Computed values

| formula | space group | case | theory | remark | result |
|---|---|---|---|---|---|
| Mg2TaN3 | C2/c | -0.75% uniaxial strain along [010] | MACE-MPA-0 (machine-learned potential) | - | energy relative to the unstrained structure 0.201 meV/atom; axial stress under uniaxial loading (tensile positive) -0.688 GPa |
| FeB4 | Pnnm | +3% biaxial strain in the (001) plane, other dimensions held | PET-OMat-S (machine-learned potential) | - | energy relative to the unstrained structure 26.23 meV/atom; direction-averaged in-plane stress σip (positive for tension) 18.04 GPa |
| rhombohedral Hg3Cd5Se6Te2 | R3m | uniaxial strain ε = +0.75% along [1-100] | DFT-PBEsol | - | energy relative to the unstrained structure 0.157 meV/atom; axial stress under uniaxial loading (tensile positive) 0.261 GPa |
| monoclinic Zn4Cd2STe2Se3 | Cm | (001) plane strained biaxially by -3% | DFT-PBEsol | doubtful: two programs disagree under PBEsol | energy relative to the unstrained structure 16.35 meV/atom |
| β-W | - | uniaxial strain ε = -0.5% along [110] | PET-OMat-S (machine-learned potential) | - | energy relative to the unstrained structure 0.358 meV/atom; axial stress under uniaxial loading (tensile positive) -1.445 GPa |
| InGa2Al3As6 | P3m1 | -1.6% uniaxial strain along [11-20] | GFN1-xTB (tight binding) | - | energy relative to the unstrained structure -1.847 meV/atom; axial stress under uniaxial loading (tensile positive) -0.766 GPa |
| tetragonal SnPbSeTe | P4mm | uniaxial strain ε = +1.5% along [001] | DFT-PBEsol | - | energy relative to the unstrained structure 1.567 meV/atom; axial stress under uniaxial loading (tensile positive) 1.074 GPa |
| full-Heusler AlFeCo2 | - | (110) biaxial strain, ε∥ = +2.4%, ε⊥ = 0 | PET-OMat-S (machine-learned potential) | - | energy relative to the unstrained structure 18.54 meV/atom; direction-averaged in-plane stress σip (positive for tension) 10.11 GPa |